When NbCrN on AlSb(110) is calculated with r2SCAN, the interfacial energy γ is 0.53 J m-2. We ran r2SCAN on Hf3Rh5/AlGaN2(0001) and found that its interfacial energy γ is 1.53 J m-2. When V3Ir/InAlAs2(110) is calculated with r2SCAN, the interfacial energy γ is 1.16 J m-2. When Ti5Si3 on Si(001), with segregated Sn is calculated with r2SCAN, the interfacial energy γ is 1.04 J m-2. When TaB2/CdS(10-10) is calculated with r2SCAN, the interfacial energy γ is 0.30 J m-2. We ran r2SCAN on LaC2/AlSb(001) and found that its interfacial energy γ is 0.27 J m-2. We ran r2SCAN on Ba on AlGaN2(000-1) and found that its interfacial energy γ is 0.56 J m-2. We ran r2SCAN on Pd on BP(001) and found that its interfacial energy γ is -0.35 J m-2. We ran r2SCAN on NbB/Ga2AsSb(001) and found that its interfacial energy γ is 1.77 J m-2. When ScH2/AlN(0001) is calculated with r2SCAN, the interfacial energy γ is 1.67 J m-2. We ran r2SCAN on ScNi2/GaN(10-10) and found that its interfacial energy γ is 0.76 J m-2. When Ru2B3 on SiGe(110) is calculated with r2SCAN, the interfacial energy γ is 1.24 J m-2. When YCu5/3C-SiC(001) is calculated with r2SCAN, the interfacial energy γ is 1.70 J m-2. We ran r2SCAN on MoRh3/AlN(0001) and found that its interfacial energy γ is 2.45 J m-2. We ran r2SCAN on Y3Au2/Si(001) and found that its interfacial energy γ is -0.28 J m-2. We ran r2SCAN on Y5Ge3/AlGaSb2(001) and found that its interfacial energy γ is -0.26 J m-2. When PtSi/Si(001), with interfacial W is calculated with r2SCAN, the interfacial energy γ is 1.00 J m-2. We ran r2SCAN on Ca5Si3/Si(001), with interfacial Sc and found that its interfacial energy γ is 0.06 J m-2. We ran r2SCAN on ScPt/GaN(0001) and found that its interfacial energy γ is 0.85 J m-2. We ran r2SCAN on Hf5Si3 on ZnO(10-10) and found that its interfacial energy γ is -0.94 J m-2. When NbC on Ge(001) is calculated with r2SCAN, the interfacial energy γ is 1.10 J m-2. We ran r2SCAN on WIr on diamond(111) and found that its interfacial energy γ is 3.49 J m-2. When LaPt5/ZnO(0001) is calculated with r2SCAN, the interfacial energy γ is 0.44 J m-2. When IrGe/ZnO(000-1) is calculated with r2SCAN, the interfacial energy γ is 1.30 J m-2. When Cr/Si(110) is calculated with r2SCAN, the interfacial energy γ is 0.90 J m-2. We ran r2SCAN on Co2Si/6H-SiC(0001) and found that its interfacial energy γ is 2.09 J m-2. We ran r2SCAN on MoB/AlSb(110) and found that its interfacial energy γ is 1.45 J m-2. When CaSi on Si(001), with segregated Mo is calculated with r2SCAN, the interfacial energy γ is 0.59 J m-2. We ran r2SCAN on ErH2/β-Ga2O3(001) and found that its interfacial energy γ is -3.91 J m-2. When RuAl/BAs(110) is calculated with r2SCAN, the interfacial energy γ is 1.42 J m-2. When ScNiSi/diamond(111) is calculated with r2SCAN, the interfacial energy γ is 3.12 J m-2. When VB/F-terminated diamond(001) is calculated with r2SCAN, the interfacial energy γ is -0.80 J m-2.